Computed values

r²SCAN+rVV10 run on molybdenum cluster (n = 2) on a graphene support, most stable configuration found, no reaction with the surface (remark: this method missed its lab check) finished: Eb = [n E_adatom/slab − E_cluster/slab − (n − 1) E_slab]/n = 1.28 eV, binding energy of one atom to the rest of the adsorbed cluster, relative to an isolated adatom (positive if bound) = 2.56 eV, excess energy per atom relative to the bulk metal = 4.42 eV, average energy per atom needed to remove all atoms of the cluster from the surface to vacuum as free atoms = 1.57 eV
HSE06+D3(BJ)//r²SCAN+rVV10 run on a 6-atom W cluster on bare GaN(10-10), lowest form found, unreacted with the surface (remark: the same calculation in r2SCAN+rVV10 missed its lab check; a larger cell may hold a lower, longer shape; the flat form isn't level) finished: Eb = [n E_adatom/slab − E_cluster/slab − (n − 1) E_slab]/n = 1.70 eV, average energy per atom needed to remove all atoms of the cluster from the surface to vacuum as free atoms = 5.78 eV
rev-vdW-DF2 run on 6-atom Rh cluster on α-cristobalite SiO2(101) with 4.9 F per 100 Å², most stable configuration found, no reaction with the surface (remark: the same calculation in r2SCAN+rVV10 missed its lab check; an atom lies within the surface) finished: Eb = [n E_adatom/slab − E_cluster/slab − (n − 1) E_slab]/n = 2.41 eV
rev-vdW-DF2 run on 3-atom Au cluster on hydroxylated α-Al2O3(0001), with 15.3 bridging OH per nm², most stable configuration found, no reaction with the surface (remark: the same calculation in r2SCAN+rVV10 missed its lab check) finished: Eb = [n E_adatom/slab − E_cluster/slab − (n − 1) E_slab]/n = 0.98 eV, binding energy of one atom to the rest of the adsorbed cluster, relative to an isolated adatom (positive if bound) = 0.71 eV, excess energy per atom relative to the bulk metal = 1.58 eV, average energy per atom needed to remove all atoms of the cluster from the surface to vacuum as free atoms = 1.79 eV
HSE06+D3(BJ)//r²SCAN+rVV10 run on 2-atom bismuth nucleus on the clean monoclinic HfO2(-111) surface, most stable configuration found, no reaction with the surface (remark: the same calculation in r2SCAN+rVV10 missed its lab check) finished: Eb = [n E_adatom/slab − E_cluster/slab − (n − 1) E_slab]/n = 0.86 eV, binding energy of one atom to the rest of the adsorbed cluster, relative to an isolated adatom (positive if bound) = 1.71 eV, average energy per atom needed to remove all atoms of the cluster from the surface to vacuum as free atoms = 2.03 eV
DFT (PBEsol) run on Co_5 cluster on the clean Ti-terminated TiN(111) surface, most stable configuration found, no reaction with the surface (remark: the same calculation in r2SCAN+rVV10 missed its lab check; includes a change of the slab's own moment; the program warned about an electronic state; the slab's magnetism may be an artefact) finished: Eb = [n E_adatom/slab − E_cluster/slab − (n − 1) E_slab]/n = 0.26 eV, binding energy of one atom to the rest of the adsorbed cluster, relative to an isolated adatom (positive if bound) = 0.63 eV
rev-vdW-DF2 run on Bi_4 on single-layer WSe2, most stable configuration found, no reaction with the surface (remark: the same calculation in r2SCAN+rVV10 missed its lab check) finished: Eb = [n E_adatom/slab − E_cluster/slab − (n − 1) E_slab]/n = 2.06 eV, binding energy of one atom to the rest of the adsorbed cluster, relative to an isolated adatom (positive if bound) = 3.36 eV, average energy per atom needed to remove all atoms of the cluster from the surface to vacuum as free atoms = 2.40 eV, energy to split into supported clusters of 2 and 2 atoms = 2.92 eV
rev-vdW-DF2 run on adsorbed Co4 cluster on the basal plane of monolayer 1T-HfS2, most stable configuration found, no reaction with the surface (remark: the same calculation in r2SCAN+rVV10 missed its lab check; the flat form isn't level) finished: Eb = [n E_adatom/slab − E_cluster/slab − (n − 1) E_slab]/n = -0.04 eV, excess energy per atom relative to the bulk metal = 1.22 eV, average energy per atom needed to remove all atoms of the cluster from the surface to vacuum as free atoms = 3.95 eV
r²SCAN+rVV10 run on a 2-atom Ir cluster on Co(0001), lowest form found, unreacted with the surface (remark: this method missed its lab check) finished: Eb = [n E_adatom/slab − E_cluster/slab − (n − 1) E_slab]/n = 0.13 eV, binding energy of one atom to the rest of the adsorbed cluster, relative to an isolated adatom (positive if bound) = 0.26 eV, excess energy per atom relative to the bulk metal = 1.60 eV, average energy per atom needed to remove all atoms of the cluster from the surface to vacuum as free atoms = 5.98 eV
DFT (PBEsol) run on a 4-atom Ru cluster on W(110), lowest form found, unreacted with the surface (remark: the same calculation in r2SCAN+rVV10 missed its lab check) finished: Eb = [n E_adatom/slab − E_cluster/slab − (n − 1) E_slab]/n = 0.09 eV, binding energy of one atom to the rest of the adsorbed cluster, relative to an isolated adatom (positive if bound) = 0.19 eV, excess energy per atom relative to the bulk metal = 0.15 eV, average energy per atom needed to remove all atoms of the cluster from the surface to vacuum as free atoms = 7.62 eV, energy to split into supported clusters of 2 and 2 atoms = 0.47 eV
DFT (PBEsol) run on W4 cluster on Ru(0001), most stable configuration found, no reaction with the surface (remark: the same calculation in r2SCAN+rVV10 missed its lab check) finished: Eb = [n E_adatom/slab − E_cluster/slab − (n − 1) E_slab]/n = 0.06 eV, binding energy of one atom to the rest of the adsorbed cluster, relative to an isolated adatom (positive if bound) = 0.16 eV, excess energy per atom relative to the bulk metal = 1.43 eV, average energy per atom needed to remove all atoms of the cluster from the surface to vacuum as free atoms = 7.71 eV, energy to split into supported clusters of 2 and 2 atoms = 0.65 eV
DFT (PBEsol) run on a 5-atom W cluster on monolayer MoTe2, lowest form found, unreacted with the surface (remark: the same calculation in r2SCAN+rVV10 missed its lab check; an atom lies within the surface; includes the cost of raising sunken adatoms to the surface; rests on an intact structure that is metastable against reacting with the surface) finished: Eb = [n E_adatom/slab − E_cluster/slab − (n − 1) E_slab]/n = 0.07 eV, binding energy of one atom to the rest of the adsorbed cluster, relative to an isolated adatom (positive if bound) = 1.13 eV
DFT (PBEsol) run on a 6-atom Au cluster on bare Si(100), with buckled dimers (p(2×2)), lowest form found, unreacted with the surface (remark: the same calculation in r2SCAN+rVV10 missed its lab check; may include a change of the surface itself; a larger cell may hold a lower, longer shape; rests on an intact structure that is metastable against reacting with the surface) finished: Eb = [n E_adatom/slab − E_cluster/slab − (n − 1) E_slab]/n = 0.20 eV, binding energy of one atom to the rest of the adsorbed cluster, relative to an isolated adatom (positive if bound) = 0.23 eV
r²SCAN+rVV10 run on Ta3 cluster on Al(111), most stable configuration found, no reaction with the surface (remark: this method missed its lab check) finished: Eb = [n E_adatom/slab − E_cluster/slab − (n − 1) E_slab]/n = 1.82 eV, excess energy per atom relative to the bulk metal = 2.19 eV, average energy per atom needed to remove all atoms of the cluster from the surface to vacuum as free atoms = 6.12 eV
HSE06+D3(BJ)//r²SCAN+rVV10 run on Bi_4 cluster on the clean AlN(10-10) surface, most stable configuration found, no reaction with the surface (remark: the same calculation in r2SCAN+rVV10 missed its lab check) finished: Eb = [n E_adatom/slab − E_cluster/slab − (n − 1) E_slab]/n = 0.90 eV, average energy per atom needed to remove all atoms of the cluster from the surface to vacuum as free atoms = 3.21 eV, energy to split into supported clusters of 2 and 2 atoms = 0.75 eV
RPBE run on a 6-atom Au cluster on bare ZrN(100), lowest form found, unreacted with the surface (remark: the same calculation in r2SCAN+rVV10 missed its lab check; a larger cell may hold a lower, longer shape) finished: Eb = [n E_adatom/slab − E_cluster/slab − (n − 1) E_slab]/n = -0.11 eV, excess energy per atom relative to the bulk metal = -0.07 eV, average energy per atom needed to remove all atoms of the cluster from the surface to vacuum as free atoms = 2.53 eV, energy to split into supported clusters of 4 and 2 atoms = -0.17 eV, energy to split into supported clusters of 3 and 3 atoms = -0.09 eV
HSE06+D3(BJ)//r²SCAN+rVV10 run on Co_4 adsorbed on a 2D h-BN monolayer, most stable configuration found, no reaction with the surface (remark: the same calculation in r2SCAN+rVV10 missed its lab check) finished: Eb = [n E_adatom/slab − E_cluster/slab − (n − 1) E_slab]/n = 1.14 eV, average energy per atom needed to remove all atoms of the cluster from the surface to vacuum as free atoms = 1.31 eV, energy to split into supported clusters of 2 and 2 atoms = 1.12 eV
rev-vdW-DF2 run on a 3-atom Au cluster on bare β-Si3N4(0001), lowest form found, unreacted with the surface (remark: the same calculation in r2SCAN+rVV10 missed its lab check; the surface is metastable, as it has a lower form; the flat form isn't level) finished: Eb = [n E_adatom/slab − E_cluster/slab − (n − 1) E_slab]/n = 0.59 eV, binding energy of one atom to the rest of the adsorbed cluster, relative to an isolated adatom (positive if bound) = 0.78 eV, excess energy per atom relative to the bulk metal = 0.30 eV, average energy per atom needed to remove all atoms of the cluster from the surface to vacuum as free atoms = 3.07 eV
r²SCAN+rVV10 run on Ag_4 on bare Ge(100)-p(2×2) with tilted (buckled) dimers, most stable configuration found, no reaction with the surface (remark: this method missed its lab check; may include a change of the surface itself) finished: Eb = [n E_adatom/slab − E_cluster/slab − (n − 1) E_slab]/n = 0.38 eV
DFT (PBEsol) run on a 4-atom Bi cluster on monolayer MoS2, lowest form found, unreacted with the surface (remark: the same calculation in r2SCAN+rVV10 missed its lab check) finished: Eb = [n E_adatom/slab − E_cluster/slab − (n − 1) E_slab]/n = 2.16 eV, binding energy of one atom to the rest of the adsorbed cluster, relative to an isolated adatom (positive if bound) = 3.56 eV, average energy per atom needed to remove all atoms of the cluster from the surface to vacuum as free atoms = 2.49 eV, energy to split into supported clusters of 2 and 2 atoms = 3.36 eV
r²SCAN+rVV10 run on In2 cluster on Cu(100), most stable configuration found, no reaction with the surface (remark: this method missed its lab check) finished: Eb = [n E_adatom/slab − E_cluster/slab − (n − 1) E_slab]/n = 0.02 eV, binding energy of one atom to the rest of the adsorbed cluster, relative to an isolated adatom (positive if bound) = 0.03 eV, average energy per atom needed to remove all atoms of the cluster from the surface to vacuum as free atoms = 3.14 eV
RPBE run on supported W_2 cluster on bare c-TaN(100) with a distorted substrate, most stable configuration found, no reaction with the surface (remark: the same calculation in r2SCAN+rVV10 missed its lab check; rests on an intact structure that is metastable against reacting with the surface; a soft, vacancy-free slab, unlike the real crystal) finished: Eb = [n E_adatom/slab − E_cluster/slab − (n − 1) E_slab]/n = 0.93 eV, binding energy of one atom to the rest of the adsorbed cluster, relative to an isolated adatom (positive if bound) = 1.85 eV, excess energy per atom relative to the bulk metal = 3.00 eV, average energy per atom needed to remove all atoms of the cluster from the surface to vacuum as free atoms = 4.65 eV
r²SCAN+rVV10 run on a 4-atom Ti cluster on bare MgO(100), lowest form found, unreacted with the surface (remark: this method missed its lab check) finished: Eb = [n E_adatom/slab − E_cluster/slab − (n − 1) E_slab]/n = 1.30 eV, binding energy of one atom to the rest of the adsorbed cluster, relative to an isolated adatom (positive if bound) = 2.34 eV, excess energy per atom relative to the bulk metal = 2.05 eV, average energy per atom needed to remove all atoms of the cluster from the surface to vacuum as free atoms = 2.83 eV, energy to split into supported clusters of 2 and 2 atoms = 2.69 eV
DFT (PBEsol) run on Co2 cluster on Ti(0001), most stable configuration found, no reaction with the surface (remark: the same calculation in r2SCAN+rVV10 missed its lab check; includes a change of the slab's own moment; the program warned about an electronic state; the slab's magnetism may be an artefact; its magnetic state differs between methods) finished: Eb = [n E_adatom/slab − E_cluster/slab − (n − 1) E_slab]/n = -0.02 eV, binding energy of one atom to the rest of the adsorbed cluster, relative to an isolated adatom (positive if bound) = -0.03 eV, excess energy per atom relative to the bulk metal = 0.06 eV, average energy per atom needed to remove all atoms of the cluster from the surface to vacuum as free atoms = 5.76 eV